amorphous Si3N4 with 4.3 F and 4.3 NH per nm², Cl atom (bonded to Zr; one of 4 alike) of intact adsorbed ZrCl4, coverage 0.86 per nm² by PBEsol ΔSCF on r²SCAN+rVV10 geometries (remark: its lab check passed, but had no case like this; one small patch, and a learned potential made the glass; the surface is metastable, as it has a lower form) -> Cl 2p3/2 binding energy (referenced to the vacuum level of the adsorbate-free surface, calibrated to one measured line) 203.87 eV
Ga(C5H8NO2)(H2O)4²⁺ (aq), octahedral, singlet, ligand bound by 1 amine N and 1 carboxyl O; ligand, in any protonation state: L-prolinate by B3LYP-D4/C-PCM with no outer waters -> bond length r(O-H) at the H bearing the most positive charge 0.974 Å, zero-point energy (ZPE) 623.6 kJ/mol, number of atoms coordinated to Ga 6
AlN(0001) with θ(F) = 3/4 ML, 1 ML being one per top Al, recoil ejection of AlF from the surface, kick along the outward normal to the group AlF as a whole with ligands that it shared with its neighbours, which has 3 Al-N and 1 F-Al bonds to the surface and whose Al lies 1.81 Å below the highest atom, 1.00 nm² cell at 0 K, one trajectory after a recoil of 13.7 eV, the departing fragment being the kicked atoms with any ligands that hung on them, less any that have broken away by r²SCAN molecular dynamics -> force pulling the departing fragment back at t = 7.24 fs 5.57 eV/Å, force pulling the departing fragment back at t = 15.16 fs 6.75 eV/Å, force pulling the departing fragment back at t = 24.25 fs 6.23 eV/Å, force pulling the departing fragment back at t = 36.52 fs 4.99 eV/Å, force pulling the departing fragment back at t = 54.69 fs 0.29 eV/Å, force pulling the departing fragment back at t = 77.36 fs 0.74 eV/Å
amorphous indium gallium zinc oxide with an atomic ratio of In:Ga:Zn = 1:3:6, Zn atom (bonded to 3 O and 1 H; to 4 O without the defect; 1.74 Å from the defect) at an O vacancy holding two H (charge 0; as two H on metals; the missing O was bonded to 4 Zn; nearest metals Zn at 1.8 Å, Zn at 2.1 Å, Zn at 2.4 Å, Zn at 2.8 Å and Ga at 3.4 Å) by HSE06 on r²SCAN geometries (remark: such values missed their lab check; a learned potential made the glass) -> ⁶⁷Zn NQCC (C_Q) 25.3 MHz
substitutional Sc at a site 1.4 Å below the Mo(100) surface by RPBE on rescaled rev-vdW-DF2 geometries (remark: the same calculation in rev-vdW-DF2 missed its lab check on pure metals) -> formation energy of substitutional Sc on the Mo site (referenced to the elemental solids) 0.33 eV, solute segregation energy (zero at the corresponding site 4.6 Å deep, negative where this site is more stable) -0.15 eV
near-interface V_O, amorphous Al2O3 on 1L WSe2, 2.1 Å into the amorphous Al2O3 from interface 2, at a site bonded to 3 Al, Fermi level at the VBM of monolayer WSe2, against O2 molecules by HSE06+D3(BJ) (remark: one site in one model; not converged with the cell's size; a lower structure may be missing; not checked against measurements) -> ΔE_f, charge state +2 6.78 eV
a shorted capacitor of polar (Pca21) Hf0.5Zr0.5O2 (001) between Ta-ended TaN(111) electrodes, 8 cation planes thick, ordered alloy, rock-salt TaN strained to fit the film, abrupt single-domain model, polarization counted from cubic fluorite, with 1/2 F added for each outermost cation at its top interface, polarized toward the top interface, planes counted from the interface that the polarization points away from by r²SCAN+rVV10 (remark: not checked against measurements; an electrode reconstructed) -> LDOS at E_F (cation plane 1) 0.31 per eV per cation, LDOS at E_F (cation plane 2) 0.015 per eV per cation, LDOS at E_F (cation plane 3) 0.0016 per eV per cation, LDOS at E_F (cation plane 4) 0.00020 per eV per cation, LDOS at E_F (cation plane 5) 0.00022 per eV per cation, LDOS at E_F (cation plane 6) 0.0028 per eV per cation
NbAl3 in I4/mmm, Hf diffusing by the vacancy mechanism, on Al's site, paired with a vacancy of Al by RPBE on r²SCAN geometries (remark: not checked against measurements) -> solute–vacancy binding enthalpy at 0 K (positive when the pair is bound) 0.19 eV
GaAs, W replacing Ga, charge 0, spin 1/2, about D2d symmetry, nucleus: As with 4 Ga at 2.45 to 2.46 Å, 4.7 Å from the atom with the most spin, mean of 4 alike by PBEsol on HSE06 geometries (remark: the ground state is unsure; the isotropic part lacks core polarization; in a test radical the isotropic part was over 25% off the all-electron value) -> isotropic hyperfine coupling to arsenic-75 6.00 MHz, axial hyperfine interaction parameter b for ⁷⁵As (where A∥ = a + 2b) 0.78 MHz
wurtzite GaN in P63mc, Cd on Ga's site next to Mg on Ga's site, net spin 1 μB at charge -1 and 0 μB at charge -2 by DD-r²SCAN (remark: the pair isn't bound at some charges; such values missed their lab check) -> reorganisation energy λ for q = -1, starting at the q = -2 equilibrium geometry 0.47 eV, Huang–Rhys factor in charge state -1, starting from the geometry of charge state -2 12, 1D effective phonon energy ħΩ, charge -1, -1/-2 CCD 32 meV, reorganisation energy λ for q = -2, starting at the q = -1 equilibrium geometry 0.56 eV, Huang–Rhys factor in charge state -2, starting from the geometry of charge state -1 13, 1D effective phonon energy ħΩ, charge -2, -1/-2 CCD 37 meV
amorphous phase of MgSiO3, reaction Mg-O + NH3 → Mg-NH2 + H-O of one molecule with one Mg-O bond, at one 2.09 Å bond picked as typical, with the attacked Mg bonded to 5 O, and the leaving O to 1 Si and 3 Mg at angles of 91°, 95° and 104° to the bond by r²SCAN+rVV10 (remark: barely checked against measurements; a learned potential made the glass; other bonds change too; probably about 0.2 eV too low, to judge by coupled cluster on molecules; the search is unsure in glasses with a metal; a higher saddle may lie on the way) -> reaction barrier measured from the free molecule and the empty glass 2.41 eV
4H-SiC, Nb replacing Si, 4H polytype, charge 0, spin 1/2, on the quasi-cubic site of Si, about C1 symmetry, nucleus: Si with 4 C at 1.85 to 1.89 Å, 3.16 Å from the atom with the most spin by r²SCAN on HSE06 geometries (remark: not fully relaxed) -> Voronoi spin population of the atom 0.017 electrons